Calculations on F occupying the oxygen site in a-InGaZnO<sub>4</sub> (at an O site originally bonded to Ga at 1.92 Å, Zn at 1.94 Å, Zn at 1.99 Å, Zn at 2.06 Å) with HSE06 (relaxed in HSE06) (remark: a learned potential made the glass; not checked against measurements; one site in one model) yield a (+/-) level's depth below the conduction band minimum of -0.74 eV.